Formula & System & Theory & Vacuum work function [eV] \\
\hline
RhIn2 & (10-10) film, about 13 Å thick, with Ga for the outermost In & GGA-PBEsol & 4.49 \\